Simulation summary

transition-state theory on optB88-vdW//r2SCAN+rVV10 predicts that the reaction Hf(NEtMe)4 → HfC12H32N4(H)* (in which the surface's O-H bond parts, with what it took from the surface in brackets; Hf(NEtMe)4 = tetrakis(ethylmethylamido)hafnium) at a full inhibitor layer of acetylacetone (enol) (bound by Hacac + OH* → C5H7O2* + H2O; 3.3 per nm²) on amorphous HfO2 with 6.7×10¹⁴ OH/cm² (1.19 nm² cell, gas at 10 Pa) (remark: not checked against measurements; a product has no bond to the surface, and might desorb; crowded by its periodic images; one patch of a glass that a learned potential made; the product can fall back, so it assumes a further step that takes 1 s; with estimated vibrations) has a log10 of the net turnover frequency in s⁻¹ at 150 °C, neglecting competing reactions of -22.3, a log10 of the net turnover frequency in s⁻¹ at 250 °C, neglecting competing reactions of -21.5 and a log10 of the net turnover frequency in s⁻¹ at 350 °C, neglecting competing reactions of -21.0.